Computed values

HSE06 run on 4H-silicon carbide in #186, Sc replacing Si complexed with vanadium replacing Si, 4H polytype, charge -1, spin 1/2, on the quasi-cubic site of Si and the quasi-cubic site of Si, about C1 symmetry finished: summed spin population Σρ(C) = -0.08 electrons, summed spin population Σρ(Sc) = -0.01 electrons, summed spin population Σρ(Si) = 0.06 electrons, summed spin population Σρ(V) = 1.02 electrons